Calculated properties

We ran r2SCAN+rVV10 on tricarbonyl(trimethylenemethane)ruthenium adsorbed on a full inhibitor layer of acetylacetone (enol) (bound by Hacac + OH* → C5H7O2* + H2O; 2.8 per nm²) on Cu2O(100) with a bridging OH density of 5.6 nm⁻², as a model of the native oxide on Cu (slab cell with a surface area of 1.43 nm²) (remark: not checked against measurements) and found that its adsorption energy of the intact molecule, negative when bound is -0.42 eV.
When H2 adsorbed on a full inhibitor layer of (dimethylamino)trimethylsilane (bound by SiMe3(NMe2) + H* → SiC3H9* + C2H7N; 2.8 per nm²) on amorphous SiO2 with 4.1 OH/nm² (slab cell with a surface area of 1.45 nm²) is calculated with r2SCAN+rVV10 (remark: this method missed its lab check on layers' densities and losses; one patch of a glass that a learned potential made; the slab has a lower form), the adsorption energy of the intact molecule, negative when bound is -0.03 eV.